First-principles data

Task: estimate the r2SCAN+rVV10 with HSE06 band edges result for hexagonal Si3N4 (11-20) on a monoclinic HgCdO2 (010) substrate.
Answer: Ev(Si3N4) - Ev(HgCdO2) 0.832 eV and Ec(Si3N4) - Ec(HgCdO2) 4.77 eV

Q: What does r2SCAN+rVV10 with HSE06 band edges give for cubic La2Zr2O7 (110) on a rhombohedral LaAlO3 (10-14) substrate?
A: The Ev(La2Zr2O7) - Ev(LaAlO3) is 0.0844 eV and the Ec(La2Zr2O7) - Ec(LaAlO3) is 0.388 eV.

Task: estimate the r2SCAN+rVV10 with HSE06 band edges result for cubic Mg2GeO4 (110) on a tetragonal BaTiO3 (110) substrate.
Answer: Ev(Mg2GeO4) - Ev(BaTiO3) -0.444 eV and Ec(Mg2GeO4) - Ec(BaTiO3) 1.52 eV

Task: estimate the r2SCAN+rVV10 with HSE06 band edges result for orthorhombic Ag2BaSnSe4 (001) on a cubic C (110) substrate.
Answer: Ev(Ag2BaSnSe4) - Ev(C) 1.47 eV and Ec(Ag2BaSnSe4) - Ec(C) -2.96 eV

Q: What does r2SCAN+rVV10 with HSE06 band edges give for P42/mnm MnF2(101) on I41/amd HfSiO4(110)?
A: The Ev(MnF2) - Ev(HfSiO4) is 1.71 eV and the Ec(MnF2) - Ec(HfSiO4) is -0.763 eV.

Q: What does r2SCAN+rVV10 with HSE06 band edges give for cubic GeTe (111) on a hexagonal Li3P (0001) substrate?
A: The Ev(GeTe) - Ev(Li3P) is 0.763 eV and the Ec(GeTe) - Ec(Li3P) is -0.240 eV.

Task: estimate the r2SCAN+rVV10 with HSE06 band edges result for monoclinic Y2MoO6 (010) on a cubic BP (110) substrate.
Answer: Ev(Y2MoO6) - Ev(BP) -2.60 eV and Ec(Y2MoO6) - Ec(BP) -1.22 eV

Q: What does r2SCAN+rVV10 with HSE06 band edges give for Pa-3 RuS2(100) on Pm-3m KMgF3(100)?
A: The Ev(RuS2) - Ev(KMgF3) is 3.04 eV and the Ec(RuS2) - Ec(KMgF3) is -5.00 eV.

Task: estimate the r2SCAN+rVV10 with HSE06 band edges result for orthorhombic ZnO2H2 (101) on a hexagonal ZnO (10-10) substrate.
Answer: Ev(ZnO2H2) - Ev(ZnO) -1.02 eV and Ec(ZnO2H2) - Ec(ZnO) 1.38 eV

Q: What does r2SCAN+rVV10 with HSE06 band edges give for cubic TiCoSb (110) on a monoclinic ScTaO4 (110) substrate, fit 2?
A: The Ev(TiCoSb) - Ev(ScTaO4) is 3.87 eV and the Ec(TiCoSb) - Ec(ScTaO4) is -0.527 eV.

Task: estimate the r2SCAN+rVV10 with HSE06 band edges result for cubic ZnSe (110) on a tetragonal BaTiO3 (100) substrate, fit 4.
Answer: Ev(ZnSe) - Ev(BaTiO3) 1.53 eV and Ec(ZnSe) - Ec(BaTiO3) 0.583 eV

Q: What does r2SCAN+rVV10 with HSE06 band edges give for cubic CdTe (110) on a trigonal CdAs2O6 (10-12) substrate, fit 2?
A: The Ev(CdTe) - Ev(CdAs2O6) is 3.32 eV and the Ec(CdTe) - Ec(CdAs2O6) is 0.387 eV.

Task: estimate the r2SCAN+rVV10 with HSE06 band edges result for cubic SrTiO3 (110) on an orthorhombic Sr2Ta2O7 (010) substrate.
Answer: Ev(SrTiO3) - Ev(Sr2Ta2O7) 0.813 eV and Ec(SrTiO3) - Ec(Sr2Ta2O7) -0.209 eV

Q: What does r2SCAN+rVV10 with HSE06 band edges give for R-3m RbHoSe2(0001) on P63/mmc MoTe2(0001) (remark: 4f levels left out)?
A: The Ev(RbHoSe2) - Ev(MoTe2) is 0.849 eV and the Ec(RbHoSe2) - Ec(MoTe2) is 2.20 eV.

Task: estimate the r2SCAN+rVV10 with HSE06 band edges result for trigonal La2O3 (0001) on an orthorhombic Sr3As4 (010) substrate.
Answer: Ev(La2O3) - Ev(Sr3As4) -2.57 eV and Ec(La2O3) - Ec(Sr3As4) 1.58 eV

Q: What does r2SCAN+rVV10 with HSE06 band edges give for I-42m NiSi3P4(102) on Pca21 HfO2(110)?
A: The Ev(NiSi3P4) - Ev(HfO2) is 3.98 eV and the Ec(NiSi3P4) - Ec(HfO2) is -1.15 eV.